Task: estimate the rev-vdW-DF2 result for Co(cyclo[CCHCHCHCH])Cp adsorbed on Co/Si-terminated CoSi(100).
Answer: shortest bond from adsorbate Co to surface Si 2.27 Å, shortest bond from adsorbate Co to surface Co 2.52 Å, shortest bond from adsorbate C to surface Co 2.04 Å, shortest bond from adsorbate C to surface Si 1.88 Å, longest Co-C bond length within the adsorbate 2.14 Å and longest C-C bond length within the adsorbate 1.56 Å

Q: What does rev-vdW-DF2 give for Co(cyclo[CCHCHCHCH])(CO)2 adsorbed on Si-terminated CoSi2(111) precovered with 1.3 Co(Cp) per nm² (supercell area of 1.49 nm²)?
A: The shortest bond from adsorbate Co to surface Si is 2.55 Å, the shortest bond from adsorbate Co to surface Co is 2.77 Å, the shortest bond from adsorbate C to surface Si is 1.87 Å, the longest Co-C bond length within the adsorbate is 2.15 Å, the longest C-C bond length within the adsorbate is 1.45 Å and the longest C-O bond length within the adsorbate is 1.20 Å.